* monoclinic Hf3 K2 Se6 (space group C2/m, No. 12), (001) facet: GGA-PBE E_surf 0.3 J m-2
* cubic Be1 Pt1 (space group Pm-3m, No. 221), (100) facet: r²SCAN E_surf 1.7 J m-2
* Ti2AgN (space group P63/mmc), (0001) surface: r²SCAN E_surf 1.6 J m-2
* trigonal Br1 Cl1 Mg1 (space group P-3m1, No. 164), (0001) facet: r2SCAN+rVV10 E_surf 0.1 J m-2
* Na2Sc3Au4 (space group I4/mmm), (001) surface: r2SCAN+rVV10 E_surf 0.3 J m-2
* LuB (space group Cmcm), (010) surface: GGA-PBE E_surf 0.8 J m-2
* rhombohedral Ge1 Rh3 Y2 (space group R-3m, No. 166), (11-23) facet: r2SCAN+rVV10 E_surf 1.9 J m-2
* B19 AuCd, (001) facet: GGA-PBE E_surf 0.6 J m-2
* AuPbSn (space group P63mc), (0001) surface: r2SCAN+rVV10 E_surf 0.4 J m-2
* tetragonal Cs1 Na1 P4 Pd4 (space group P4/mmm, No. 123), (001) facet: r²SCAN E_surf 0.3 J m-2
* tetragonal Ac1 Pt2 Si2 (space group P4/nmm, No. 129), (103) facet: r²SCAN E_surf 1.2 J m-2
* Zr2TlC MAX phase, (10-12) facet: r2SCAN+rVV10 E_surf 2.1 J m-2
* NaCl-type PaN, (311) facet: GGA-PBE E_surf 2.0 J m-2
* rhombohedral Nd4 O12 Ti3 (space group R-3, No. 148), (10-17) facet: r²SCAN E_surf 1.2 J m-2
* tetragonal B2 Ba1 Ir2 (space group I4/mmm, No. 139), (001) facet: r2SCAN+rVV10 E_surf 1.1 J m-2
* Tl2AlSe2Br (space group Cccm), (110) surface, another cut: r2SCAN+rVV10 E_surf 0.2 J m-2
* PtAg2 (space group P-3m1), (10-10) surface: r²SCAN E_surf 1.3 J m-2
* cubic Ac2 Lu1 Mg1 (space group Fm-3m, No. 225), (331) facet: r²SCAN E_surf 0.8 J m-2
* PrNiSb (space group P63/mmc), (10-13) surface, no spin: r²SCAN E_surf 1.1 J m-2
* TlCl3 (space group R-3c), (10-11) surface: r2SCAN+rVV10 E_surf 0.3 J m-2
* hexagonal As1 Ca1 Cu1 (space group P6_3/mmc, No. 194), (10-11) facet: r²SCAN (remark: may be polar) E_surf 1.2 J m-2
* monoclinic Cs2 Cu1 H1 S2 (space group P2_1/m, No. 11), (10-1) facet: r2SCAN+rVV10 E_surf 0.3 J m-2
* Zr2SnC MAX phase (space group P63/mmc), (0001) surface: r2SCAN+rVV10 E_surf 2.2 J m-2
* tetragonal Ca1 Co1 Si6 U1 (space group P4mm, No. 99), (001) facet: r²SCAN E_surf 1.2 J m-2